First-principles data

Task: estimate the LAK result for LuBiH2O2S2 in Pm, monoclinic (remark: doubtful).
Answer: hole effective mass mh* harmonically averaged over directions 0.457 m₀

Q: What does PET-OMat-S+D3(BJ) (machine-learned potential) give for alpha-SeO2 (-1.2% uniaxial strain parallel to [100])?
A: The energy difference ΔE with respect to the unstrained lattice is 0.044 meV/atom and the uniaxial normal stress (compression negative) is -0.089 GPa.

Task: estimate the rev-vdW-DF2 result for HfPtS4 (hafnium platinum sulfide) in P2/m, monoclinic.
Answer: calculated bandgap energy 0.66 eV

Task: estimate the DFT-PBEsol result for MnSiN2 in P6_3/mmc, hexagonal (at the lattice parameters of MnCN2).
Answer: electronic DOS in a window of about ±0.2 eV centered on the Fermi energy 0.291 states/eV per atom and largest on-site spin moment 2.733 μB

Task: estimate the GW (G0W0 from r²SCAN) result for Sc3IrO6 in R-3.
Answer: calculated Eg (direct) 3.918 eV

Q: What does DFT-r2SCAN give for NiCo6Ag in P4/mmm (at 3 GPa)?
A: The electronic DOS in a window of about ±0.2 eV centered on the Fermi energy is 0.719 states/eV per atom, the electron spin polarization in an energy window around EF is -65.95 % and the largest on-site spin moment is 2.021 μB.

Task: estimate the DFT-r2SCAN result for kesterite Cu2ZnGeS4 in I-4 (-1% uniaxial strain along [110]).
Answer: optical transition energy (median) 5.084 eV, energy difference ΔE with respect to the unstrained lattice 0.665 meV/atom and uniaxial normal stress (compression negative) -1.039 GPa

Q: What does DFT-PBEsol give for LaScAl2O6 (lanthanum scandium aluminum oxide) in P4/mmm, tetragonal (sheared by +1.5% between the [100] and [001] axes)?
A: The electron effective mass is 0.70 m₀.